Sn$_{3}$PbS$_{4}$ (R$\bar{3}$m); DFT (PBE); minimum optical phonon frequency ω$_{min}$ at the Γ point (imaginary modes negative): -46.53 cm-1
InGaS3 (P63/mmc); MACE-MPA-0 (machine-learned potential); minimum optical phonon frequency ω$_{min}$ at the Γ point (imaginary modes negative): -106.0 cm-1
Al$_{2}$CoRh (C2/m); DFT (PBEsol) (remark: not the ground state); minimum optical phonon frequency ω$_{min}$ at the Γ point (imaginary modes negative): 149.4 cm-1
WMgCd$_{2}$O$_{6}$ (I4/m); LDA+U; minimum optical phonon frequency ω$_{min}$ at the Γ point (imaginary modes negative): -190.5 cm-1
Ir$_{6}$TaBaSi$_{4}$ (P6/mmm); PET-OMat-S (machine-learned potential); minimum optical phonon frequency ω$_{min}$ at the Γ point (imaginary modes negative): -98.32 cm-1
SnIn$_{2}$Ca (P4/mmm); PET-OMAD-S (machine-learned potential); minimum optical phonon frequency ω$_{min}$ at the Γ point (imaginary modes negative): 68.57 cm-1
Ni$_{5}$Fe$_{2}$ (R$\bar{3}$m); MACE-MPA-0 (machine-learned potential); minimum optical phonon frequency ω$_{min}$ at the Γ point (imaginary modes negative): 61.25 cm-1
Pd$_{2}$PtFe$_{9}$ (Cmmm); EAM (force field); minimum optical phonon frequency ω$_{min}$ at the Γ point (imaginary modes negative): 58.59 cm-1